HSE06 with spin–orbit coupling predicts that conduction-band electrons in Mg9Si5 (P63/m) has a Seebeck coefficient (1e+18 cm⁻³ doping, 600 K) of -84 uV/K, a Seebeck coefficient (1e+19 cm⁻³ doping, 600 K) of -236 uV/K, a Seebeck coefficient (1e+20 cm⁻³ doping, 600 K) of -180 uV/K and a Seebeck coefficient (1e+21 cm⁻³ doping, 600 K) of -58 uV/K. r2SCAN and r2SCAN+rVV10 predicts that AgBi5S8 (F-43m) has an optical dielectric constant of 9.48, an ε_ionic of 15.9, an optical index n of 3.08, a birefringence of 0.000, a normal-incidence reflectivity from ε∞ of 0.260 and an αe of 68.1 Å³ per formula unit.